DFT results

PBEsol on r²SCAN+rVV10 geometries predicts that CaTiO₃ perovskite ((001) film biaxially strained by -2%, Pm structure, pseudo-cubic cell with a ≤ b) (remark: not checked against measurements) has a mean Born effective charge Z*_aa of Ca of 2.43 e, an average Born dynamical charge of Ca along b of 2.40 e, a ⟨Z*_cc⟩ of Ca of 2.50 e, a mean Born effective charge Z*_aa of Ti of 6.93 e, an average Born dynamical charge of Ti along b of 6.96 e and a ⟨Z*_cc⟩ of Ti of 6.18 e.
RPBE//r²SCAN+rVV10 gives the reaction Mo(MeCp)(CO)2(NO) → C8H6MoNO3* + H* (by C-H scission; Mo(MeCp)(CO)2(NO) = dicarbonyl(methylcyclopentadienyl)(nitrosyl)molybdenum) on Cu (111), bare (0.88 nm² supercell) (remark: r2SCAN+rVV10 missed its lab check on barriers; a lower path may exist) a reaction barrier from the adsorbed state of 1.73 eV and an apparent barrier (transition state vs. separated reactants) of 2.92 eV.
r²SCAN on HSE06 geometries predicts that F on O's site next to P on Si's site in α-quartz SiO2 in P3221 (charge +1, spin 1/2, about C1 symmetry, nucleus: Si with 4 O at 1.59 to 1.68 Å, 2.97 Å from the atom with the most spin, mean of 2 alike) (remark: this charge is never the stable one) has a Voronoi spin population of the atom of 0.001 electrons.
r2SCAN gives the nitrogen-silicon pair (NGe–SiGe) in diamond-cubic Ge in Fd3̄m, No. 227 (at the measured lattice, charge +1, C3v symmetry, local vibrational mode: the 4th highest of 4, shared by the defect's N and Si) a harmonic vibrational frequency shift on substituting ³⁰Si for the defect's ²⁸Si of -5.0 cm-1 and a change in harmonic vibrational frequency on ¹⁵N labelling of the ¹⁴N atom of the defect of -1.5 cm-1.
CCSD(T)//PBE0-D3(BJ) predicts that the gas-phase reaction WO2I2 → WO2I + I (remark: not checked against measurements) has a ΔH_rxn at 298 K of 310.8 kJ/mol.
r²SCAN+rVV10 on r²SCAN geometries gives cleavage through a sheet of Si on Ru sites in the (0001) plane of Ru in P63/mmc (3.95 Si per nm² or 1 per 4 primitive cells of the plane, neutral cell, cut between atomic planes 2.13 Å apart) (remark: not checked against measurements) a Griffith work of fracture after relaxation (both fracture surfaces together) of 5.87 J/m2.
r²SCAN+rVV10 gives an amorphous HfO₂ surface with an initial OH density of 6.7 nm⁻², after uptake of 6.7 HCl nm⁻² (1.20 nm² surface cell) (remark: a rebuilt layer, which a real surface needn't reach; from a provisional projection; one patch of a glass that a learned potential made) a mean Cl-Hf ICOHP for added chlorine bonded to 1 Hf of -4.39 eV and an avg. Cl-Hf bond order from ICOBI, added Cl on 1 Hf of 0.69.
harmonic transition-state theory on rev-vdW-DF2 predicts that the reaction HCOOH* → COOH* + H* on Mo(110) precovered with 7.1 F per nm² (1.12 nm² cell) (remark: this method missed its lab check on clean surfaces' barriers; the barrier may be too high, as the path starts above the reactants' lowest state; the layer rearranges into a higher form than its reference, and a lower one may exist) has a log10 of the site-normalized backward rate constant in s⁻¹ at unit coverages, 300 °C of 6.8.
r²SCAN-D4//ωB97X-D3(BJ) gives gaseous SnMe2(NMe2) (name: (dimethylamido)dimethyltin) (remark: not checked against measurements) an IE_v of 6.64 eV, an adiabatic ionisation energy of 6.11 eV, an EA (vertical) of 0.93 eV, an AEA of 1.58 eV and an anion VDE of 2.21 eV.
r²SCAN+rVV10 predicts that the reaction Si-C + HF → Si-F + H-C of one molecule with one Si-C bond in hydrogenated amorphous silicon carbonitride (SiCN:H) with 21% H (modelled as Si46N32C26H28) (at one 1.88 Å bond picked as typical, with the attacked Si bonded to 4 C, and the leaving C to 1 H and 3 Si at angles of 92°, 113° and 137° to the bond) (remark: the glass is a bond-switching model; this glass's gap and easiest reactions may be those of defects) has a zero-point vibrational energy correction for the pre-reactive complex with respect to the separated molecule and glass of 0.05 eV and a ΔZPE of reaction (vs. free molecule + bare glass) of 0.10 eV.
scalar-relativistic LDA predicts that an isolated neutral Ta–Pt atom pair (lowest state found, impact parameter b = 0, vs. E_cm) (remark: not checked against measurements) has an internuclear separation at closest approach for E = 300 eV of 0.990 Å, an internuclear separation at closest approach for E = 1000 eV of 0.765 Å and an internuclear separation at closest approach for E = 3000 eV of 0.581 Å.
scalar-relativistic r²SCAN gives an isolated neutral Cl–Ni atom pair (interaction energy as a fraction of the bare internuclear repulsion, lowest state identified) (remark: not checked against measurements) a ratio of the interatomic potential to the unscreened nuclear Coulomb repulsion at 0.2 Å of 0.263, a ratio of the interatomic potential to the unscreened nuclear Coulomb repulsion at 0.25 Å of 0.206, a ratio of the interatomic potential to the unscreened nuclear Coulomb repulsion at 0.3 Å of 0.160, a ratio of the interatomic potential to the unscreened nuclear Coulomb repulsion at 0.35 Å of 0.125, a ratio of the interatomic potential to the unscreened nuclear Coulomb repulsion at 0.4 Å of 0.0993 and a ratio of the interatomic potential to the unscreened nuclear Coulomb repulsion at 0.45 Å of 0.0804.
HISS predicts that the platinum-hydrogen pair (Pt_Si–Hᵢ) in Si-I (total spin moment of 0 μB in the +1 charge state and 1 μB in the 0 charge state) (remark: this method missed its lab check) has a (0/+) level relative to the valence band maximum of 0.44 eV and a donor ionization energy (0/+) of 0.99 eV.
r²SCAN ΔSCF on r²SCAN+rVV10 geometries predicts that an N atom (in C6H6N; bonded to H and C, and to 3 Mg of the surface; donating 2 H bonds to O) of the adsorbed product of the step OH* + aniline → NHPh* + H2O on hydroxylated MgO(111) surface with 13.1 bridging OH groups per nm² (at a coverage of 1.09/nm²) (remark: not checked against measurements; the product may have lower forms) has a N 1s core-level shift with respect to N bound to 2 H and C in gaseous aniline of -5.19 eV, an initial-state part of the N 1s shift (relative to N bonded to 2 H and C in gaseous aniline) of -3.33 eV and a final-state (screening) part of the N 1s shift (relative to N bonded to 2 H and C in gaseous aniline) of -1.86 eV.
r²SCAN with HSE06 band edges gives interstitial Ni in B4C in Cm (remark: a lower state may be missing; less sure for a partly filled d or f shell; a charge may not be stable; the host's gap may be too narrow) a (+/2+) level relative to the valence band maximum of 0.18 eV, a (+/2+) level's depth below the conduction band minimum of 3.62 eV, a (2-/0) level relative to the valence band maximum of 3.73 eV and a (2-/0) level's depth below the conduction band minimum of 0.06 eV.
ωB97M-V//ωB97X-D3(BJ) predicts that the gas-phase dissociation TaFCl3⁻ → TaFCl2 + Cl⁻ (remark: not checked against measurements; spin-contaminated; a ground state's spin is unsure) has a dissociation energy at 0 K of 2.60 eV.